Calculated properties

At the r2SCAN meta-GGA level, Y2RhAgGa4 (Amm2) shows a shear modulus G of 53.0 GPa, a Young's modulus E of 136 GPa, a Poisson's coefficient ν of 0.28, a crystal density of 7.46 g/cc, a K of 102 GPa and a universal elastic anisotropy index of 0.51.